Computed values

Crystal & Space group & Case & Functional & Remark & Result \\
\hline
ordered Ge$_{0.5}$Si$_{0.5}$S$_2$ & I$\bar{4}$, tetragonal & As$_{Si}$ defect & r2SCAN, against HSE06's band edges & - & position of the defect's donor level below E$_{CBM}$ 1.59 eV; acceptor level above the VBM 2.14 eV; depth of the defect's deepest level from the nearer band edge 1.59 eV \\
Zn2Ti3O8 & P63mc & Cu on Ti's site & r2SCAN, against HSE06's band edges & - & position of the defect's donor level below E$_{CBM}$ 3.31 eV; acceptor level above the VBM 1.04 eV; depth of the defect's deepest level from the nearer band edge 1.93 eV \\
AgIn$_3$Sb$_2$Te$_2$ & P$\bar{4}$m2, tetragonal & Cl$_{i}$ defect & r2SCAN+rVV10, against HSE06's band edges & - & position of the defect's donor level below E$_{CBM}$ 0.33 eV; acceptor level above the VBM 0.12 eV; depth of the defect's deepest level from the nearer band edge 0.12 eV \\
In2AlN3 & Cmc21 & Be on Al's site & r2SCAN, against HSE06's band edges & - & position of the defect's donor level below E$_{CBM}$ 1.51 eV; acceptor level above the VBM 0.55 eV; depth of the defect's deepest level from the nearer band edge 0.55 eV \\
MgIn$_2$N$_2$ & R$\bar{3}$m, rhombohedral & Li$_{i}$ defect & a hydrogen-like model (on r2SCAN's band mass) & a hydrogen-like estimate & position of the defect's donor level below E$_{CBM}$ 0.00 eV; depth of the defect's deepest level from the nearer band edge 0.00 eV \\
Ga$_2$SiSe & I$\bar{4}$2d, tetragonal & B$_{i}$ defect & r2SCAN, against HSE06's band edges & - & position of the defect's donor level below E$_{CBM}$ 0.66 eV; acceptor level above the VBM 1.19 eV; depth of the defect's deepest level from the nearer band edge 0.66 eV \\
2H-SiC & P63mc & Mn on Si's site & r2SCAN, against HSE06's band edges & - & position of the defect's donor level below E$_{CBM}$ 1.79 eV; acceptor level above the VBM 1.82 eV \\
rock-salt ZnO & Fm$\bar{3}$m, cubic & N$_{i}$ defect & r2SCAN, against HSE06's band edges & - & position of the defect's donor level below E$_{CBM}$ 1.00 eV; acceptor level above the VBM 2.14 eV; depth of the defect's deepest level from the nearer band edge 1.00 eV \\
wurtzite-derived Mg$_2$PN$_3$ & - & Cr$_{P}$ defect & r2SCAN, against HSE06's band edges & - & position of the defect's donor level below E$_{CBM}$ 4.06 eV; acceptor level above the VBM 2.44 eV; depth of the defect's deepest level from the nearer band edge 2.44 eV \\
As$_2$Te$_2$Se & R$\bar{3}$m, rhombohedral & Zn$_{i}$ defect & r2SCAN+rVV10, against HSE06's band edges & relaxed again to a volume 8% larger than its try's & position of the defect's donor level below E$_{CBM}$ 0.49 eV; depth of the defect's deepest level from the nearer band edge 0.33 eV \\
ZnIn$_2$GeN$_4$ & I$\bar{4}$2m, tetragonal & C$_{N}$ defect & r2SCAN, against HSE06's band edges & - & position of the defect's donor level below E$_{CBM}$ 0.94 eV; acceptor level above the VBM 1.14 eV; depth of the defect's deepest level from the nearer band edge 0.59 eV \\
Ba$_3$Te$_2$O$_9$ & P6$_3$/mmc, hexagonal & Na$_{Ba}$ defect & r2SCAN, against HSE06's band edges & - & position of the defect's donor level below E$_{CBM}$ 3.67 eV; acceptor level above the VBM 0.86 eV; depth of the defect's deepest level from the nearer band edge 0.86 eV; defect PL peak position 2.22 eV; classical barrier for nonradiative carrier capture 0.87 eV \\
BeGeAsP & Cc & Os on Ge's site & r2SCAN, against HSE06's band edges & - & position of the defect's donor level below E$_{CBM}$ 1.36 eV; acceptor level above the VBM 1.35 eV; depth of the defect's deepest level from the nearer band edge 0.04 eV \\
La3SnO6 & R-3 & Al on Sn's site & r2SCAN, against HSE06's band edges & - & position of the defect's donor level below E$_{CBM}$ 1.80 eV; acceptor level above the VBM 1.51 eV; depth of the defect's deepest level from the nearer band edge 1.51 eV \\
SnNbO4 & Cm & interstitial Li & a hydrogen-like model (on r2SCAN's band mass) & a hydrogen-like estimate & position of the defect's donor level below E$_{CBM}$ 0.01 eV; depth of the defect's deepest level from the nearer band edge 0.01 eV \\
stannite Cu$_2$CdSnTe$_4$ & - & C$_{i}$ defect & r2SCAN+rVV10, against HSE06's band edges & - & position of the defect's donor level below E$_{CBM}$ 0.63 eV; depth of the defect's deepest level from the nearer band edge 0.11 eV \\
SrBi$_2$O$_4$ & C2/m, monoclinic & Ge$_{Bi}$ defect & r2SCAN+rVV10, against HSE06's band edges & - & position of the defect's donor level below E$_{CBM}$ 1.44 eV; acceptor level above the VBM 2.29 eV; depth of the defect's deepest level from the nearer band edge 1.44 eV; defect PL peak position 0.98 eV; classical barrier for nonradiative carrier capture 0.22 eV \\
SnGe2O6 & C2/c & interstitial H & a hydrogen-like model (on r2SCAN's band mass) & a hydrogen-like estimate & position of the defect's donor level below E$_{CBM}$ 0.08 eV; depth of the defect's deepest level from the nearer band edge 0.08 eV \\
monoclinic GeP & - & Fe$_{i}$ defect & r2SCAN+rVV10, against HSE06's band edges & - & position of the defect's donor level below E$_{CBM}$ 0.33 eV; acceptor level above the VBM 1.03 eV; depth of the defect's deepest level from the nearer band edge 0.33 eV \\
ScGaO$_3$ & P6$_3$cm, hexagonal & substitutional vanadium impurity at the Sc site & r2SCAN, against HSE06's band edges & - & position of the defect's donor level below E$_{CBM}$ 2.20 eV; acceptor level above the VBM 4.42 eV; depth of the defect's deepest level from the nearer band edge 2.20 eV \\
ZrO$_2$ & P4$_2$/nmc, tetragonal & Cu$_{i}$ defect & r2SCAN, against HSE06's band edges & - & position of the defect's donor level below E$_{CBM}$ 0.68 eV; depth of the defect's deepest level from the nearer band edge 2.23 eV; acceptor level above the VBM 5.02 eV \\
Sr2GeO4 & Pna21 & interstitial Cu & r2SCAN, against HSE06's band edges & - & position of the defect's donor level below E$_{CBM}$ 1.36 eV; depth of the defect's deepest level from the nearer band edge 1.75 eV; acceptor level above the VBM 4.12 eV \\
AlF3 & Cmcm & interstitial Ag & r2SCAN, against HSE06's band edges & - & position of the defect's donor level below E$_{CBM}$ 3.23 eV; acceptor level above the VBM 9.29 eV; depth of the defect's deepest level from the nearer band edge 3.23 eV \\
ordered CuInTe$_{1.5}$S$_{0.5}$ & C2, monoclinic & Be$_{i}$ defect & r2SCAN+rVV10, against HSE06's band edges & - & position of the defect's donor level below E$_{CBM}$ 0.52 eV; depth of the defect's deepest level from the nearer band edge 0.47 eV \\
Li$_5$TaO$_5$ & C2/m, monoclinic & N$_{O}$ defect & r2SCAN, against HSE06's band edges & - & position of the defect's donor level below E$_{CBM}$ 3.81 eV; acceptor level above the VBM 1.83 eV; depth of the defect's deepest level from the nearer band edge 1.83 eV; defect PL peak position 2.18 eV; classical barrier for nonradiative carrier capture 0.87 eV \\
Ta$_9$VO$_{25}$ & I$\bar{4}$, tetragonal & Rh$_{V}$ defect & r2SCAN, against HSE06's band edges & - & position of the defect's donor level below E$_{CBM}$ 2.26 eV; acceptor level above the VBM 2.01 eV; depth of the defect's deepest level from the nearer band edge 2.01 eV \\
orthorhombic AgInS$_2$ & - & Ca$_{In}$ defect & r2SCAN, against HSE06's band edges & - & position of the defect's donor level below E$_{CBM}$ 1.33 eV; acceptor level above the VBM 0.28 eV; depth of the defect's deepest level from the nearer band edge 0.28 eV \\
α-quartz SiO$_2$ & - & P$_{Si}$ defect & r2SCAN, against HSE06's band edges & - & position of the defect's donor level below E$_{CBM}$ 1.70 eV; acceptor level above the VBM 6.08 eV; depth of the defect's deepest level from the nearer band edge 1.70 eV \\
Ag$_2$BeSiS$_4$ & I$\bar{4}$, tetragonal & H$_{i}$ defect & r2SCAN, against HSE06's band edges & - & position of the defect's donor level below E$_{CBM}$ 1.53 eV; depth of the defect's deepest level from the nearer band edge 1.53 eV; acceptor level above the VBM 1.85 eV; H⁺ interstitial formation energy at the valence band edge 0.30 eV \\
CuGaOS & P2$_1$/c, monoclinic & H$_{i}$ defect & r2SCAN, against HSE06's band edges & - & position of the defect's donor level below E$_{CBM}$ 0.44 eV; depth of the defect's deepest level from the nearer band edge 0.44 eV; acceptor level above the VBM 0.90 eV; H⁺ interstitial formation energy at the valence band edge 0.81 eV \\
InS & Pnnm, orthorhombic & Cr$_{In}$ defect & r2SCAN, against HSE06's band edges & - & position of the defect's donor level below E$_{CBM}$ 1.78 eV; acceptor level above the VBM 1.31 eV; depth of the defect's deepest level from the nearer band edge 0.89 eV \\
Ag$_2$CdSiSe$_3$S & Cm, monoclinic & Co$_{i}$ defect & r2SCAN+rVV10, against HSE06's band edges & - & position of the defect's donor level below E$_{CBM}$ 0.68 eV; depth of the defect's deepest level from the nearer band edge 0.68 eV \\